Simulation summary

[PBEsol ΔSCF on r2SCAN+rVV10 geometries] hydroxylated wurtzite ZnO(10-10) bearing terminal OH, bridging OH and H2O at 3.0, 3.0 and 3.0 per nm² respectively, Cl atom (in AlCl2; bonded to Al; one of 2 alike) of the adsorbed product of the step O-H* + AlCl3 → O-AlCl2* + HCl, coverage 0.75 per nm² (remark: not checked against measurements; the product may have lower forms): Cl 2p3/2 binding energy shift relative to Cl bonded to Al in gas-phase AlCl3 = -2.86 eV
[rev-vdW-DF2] reaction AlH3(N(CH3)3)* → AlH3* + N(CH3)3* on Al-terminated θ-CuAl2(001) precovered with 1.1 hfac per nm², 1.83 nm² cell, hfac: hexafluoroacetylacetonate (remark: this method missed its lab check on clean surfaces' barriers; the saddle has no imaginary mode on a rigid slab): ETS − EIS, with the adsorbed reactant as initial state = 1.06 eV, TS energy vs. gas-phase reactant = -0.88 eV
[r2SCAN+rVV10] Ru(0001)-p(2×2)-O (θ = 1/4, hcp sites), C atom (in a molecule with no bond to the surface; bonded to 3 H and Si; 1.5 Å above the adsorbate-free surface's top heavy atom) of intact adsorbed SiMe3(OMe), coverage 0.99 per nm²: min. C-H bond distance = 1.09 Å, longest C–H bond length = 1.12 Å, length of the C–Si bond = 1.86 Å
[PBEsol ΔSCF on HSE06 geometries] SiO2 on 4H-SiC(0001) and (000-1), Si atom (bonded to 3 O at 1.62 to 1.67 Å and 1 Si at 2.49 Å; 1.3 Å from the defect's centre; 4.6 Å into the amorphous SiO2 from the interface at the C face (000-1) of 4H-SiC) at an O vacancy (charge 0; 4.3 Å into the amorphous SiO2 from the interface at the C face (000-1) of 4H-SiC) in a stack (remark: atoms' shifts narrowly missed their lab check; one small model of the interface; the frozen core made Si's shifts 12% too large in test molecules; includes this model's interface dipole): Si 2p CLS vs. the mean BE inside defect-free 4H-SiC = 2.07 eV, initial-state term of the Si 2p XPS chemical shift, measured from the mean peak position within the 4H-SiC of the defect-free model = 1.06 eV, final-state contribution to the Si 2p core-level shift relative to the mean line inside defect-free 4H-SiC = 1.01 eV
[r2SCAN] RuSi (Pm-3m), substitutional In impurity at the Si site (In_Si), rich limits set by the pure elements or spontaneous vacancies, ignoring other compounds (remark: not checked against measurements): defect formation energy of dissolved In, Ru-rich chemical potentials, bulk In reference = 1.59 eV, defect formation energy of dissolved In, Si-rich chemical potentials, bulk In reference = 1.86 eV
[r2SCAN] antimony-doped ZnSe (F-43m) with a dopant concentration of 6.9×10²⁰ atoms/cm³ (3.12% of the selenium replaced), periodic array of neutral dopants, at the undoped r2SCAN lattice, site symmetry -43m, no spin-orbit coupling (remark: not checked against measurements; another form is close in energy, and other methods may prefer it; its carriers are neither clearly free nor bound): net magnetisation per impurity atom = 0.97 Bohr magnetons, μ(Sb) = 0.29 Bohr magnetons, magnetic moment on the nearest neighbors of Sb = 0.08 Bohr magnetons
[RPBE ΔSCF on r2SCAN+rVV10 geometries] bare cubic TaN(100), distorted, surface Ta atom (bonded to 5 N, and to Cl of the adsorbate; 0.7 Å below the adsorbate-free surface's top heavy atom; one of 2 alike) beside intact adsorbed ZrCl4, coverage 0.65 per nm² (remark: its lab check passed, but had no case like this; the thin slab distorts; the surface is metastable, as it has a lower form; the slab is probably too thin, so it may be 0.4 eV off): ΔBE(Ta 4f7/2) vs. the substrate peak = 0.02 eV
[HISS] H_i in a-InGaZnO4 (quench rate 3 K/ps), 168-atom sample no. 6, Fermi level at the conduction band minimum, against ½H2 (remark: a learned potential made the glass; the activation energy is too high, to judge by measurements): sum of the lowest formation energy and the long-range migration barrier, charge +1 = 0.46 eV
[HSE06 on r2SCAN+rVV10 geometries] Zn/Hf co-substituted AlN in the layered hexagonal phase, kept flat, with cation-site fractions of 16.7% and 16.7%, respectively, clamped to the wurtzite phase's (0001) plane at +1% biaxial strain, one quasi-random Al32Zn8Hf8N48 cell (remark: this method missed its lab check): theoretical bandgap (counting any defect levels) = 2.05 eV
[G0W0@ωB97X-D3(BJ)//ωB97X-D3(BJ)] gaseous Mo(NtBu)(OH)2, name: (tert-butylimido)dihydroxomolybdenum (remark: not checked against measurements; a ground state's spin is unsure): binding energy of occupied level 1, counted from the highest, with levels of like energy grouped = 6.8 eV, binding energy of occupied level 2, counted from the highest, with levels of like energy grouped = 10.0 eV, binding energy of occupied level 3, counted from the highest, with levels of like energy grouped = 11.8 eV, binding energy of occupied level 4, counted from the highest, with levels of like energy grouped = 12.0 eV, binding energy of occupied level 5, counted from the highest, with levels of like energy grouped = 12.4 eV, binding energy of occupied level 6, counted from the highest, with levels of like energy grouped = 12.5 eV
[r2SCAN+rVV10] a rearranged form of bare β-Si3N4(0001), after adsorbing 9.3 H per nm², 1.50 nm² cell (remark: a rebuilt layer, which a real surface needn't reach): E_vac(modified) − E_vac(unmodified), each relative to the potential deep in the slab = -1.14 eV
[B3LYP-D4/C-PCM with no outer waters] [Cu(C8H4O4)(H2O)5] species in an aqueous medium, octahedral, doublet, ligand bound by 1 carboxyl O; ligand, in any protonation state: phthalate: d(Cu–O_carboxyl) = 1.944 Å, minimum Cu–O(H2O) bond distance = 2.038 Å, length of the longest copper–water bond = 2.358 Å